Formula; Symmetry; Theory; Remark; Result
Y4O13NH9; #4; r²SCAN; signs depend on the cell's orientation; "linear electro-optic coefficient r22 -0.22 pm/V; linear electro-optic coefficient r32 -0.21 pm/V"
ZrY2CaO6; #146; r²SCAN; signs depend on the cell's orientation; "linear electro-optic coefficient r11 -1.30 pm/V; linear electro-optic coefficient r33 -0.98 pm/V; linear electro-optic coefficient r13 -0.90 pm/V; linear electro-optic coefficient r51 -0.46 pm/V; linear electro-optic coefficient r41 -0.10 pm/V; linear electro-optic coefficient r22 0.08 pm/V"
In2ZnTeS3; #1; r2SCAN and r2SCAN+rVV10; signs depend on the cell's orientation; "linear electro-optic coefficient r12 -0.41 pm/V; linear electro-optic coefficient r31 0.17 pm/V; linear electro-optic coefficient r33 0.15 pm/V; linear electro-optic coefficient r42 0.14 pm/V; linear electro-optic coefficient r51 0.05 pm/V; linear electro-optic coefficient r53 -0.05 pm/V"
Mo2Se3S; #156; r2SCAN and r2SCAN+rVV10; signs depend on the cell's orientation; "linear electro-optic coefficient r33 2.54 pm/V; linear electro-optic coefficient r22 0.09 pm/V; linear electro-optic coefficient r51 0.07 pm/V; linear electro-optic coefficient r13 0.05 pm/V"
Cd4TeSe2S; I-42m; r2SCAN and r2SCAN+rVV10; signs depend on the cell's orientation; "linear electro-optic coefficient r41 4.01 pm/V; linear electro-optic coefficient r63 4.00 pm/V"
LiP5; #33; r²SCAN; signs depend on the cell's orientation; "linear electro-optic coefficient r33 -1.51 pm/V; linear electro-optic coefficient r42 0.86 pm/V; linear electro-optic coefficient r51 0.35 pm/V; linear electro-optic coefficient r23 -0.18 pm/V; linear electro-optic coefficient r13 -0.11 pm/V"
SrNiTeO6; P312; r2SCAN and r2SCAN+U; signs depend on the cell's orientation; "linear electro-optic coefficient r22 -0.95 pm/V; linear electro-optic coefficient r41 -0.28 pm/V"
hexagonal Ga2S3; P61; r²SCAN; signs depend on the cell's orientation; "linear electro-optic coefficient r33 4.16 pm/V; linear electro-optic coefficient r13 -1.98 pm/V; linear electro-optic coefficient r51 -1.26 pm/V; linear electro-optic coefficient r41 0.19 pm/V"
YKSiS4; #4; r²SCAN; signs depend on the cell's orientation; "linear electro-optic coefficient r63 -0.24 pm/V; linear electro-optic coefficient r41 0.01 pm/V"
GeTaF7; #4; r2SCAN and r2SCAN+rVV10; signs depend on the cell's orientation; "linear electro-optic coefficient r22 8.06 pm/V; linear electro-optic coefficient r32 -3.86 pm/V; linear electro-optic coefficient r12 -1.94 pm/V; linear electro-optic coefficient r63 -1.24 pm/V; linear electro-optic coefficient r61 -1.23 pm/V; linear electro-optic coefficient r52 -1.00 pm/V"
In6Ba4O13; #45; r²SCAN; signs depend on the cell's orientation; "linear electro-optic coefficient r23 1.59 pm/V; linear electro-optic coefficient r42 0.99 pm/V; linear electro-optic coefficient r33 -0.79 pm/V; linear electro-optic coefficient r51 0.44 pm/V; linear electro-optic coefficient r13 0.39 pm/V"
BaSc2O(BO3)2; R32; r²SCAN; signs depend on the cell's orientation; "linear electro-optic coefficient r11 -2.73 pm/V; linear electro-optic coefficient r41 -0.03 pm/V"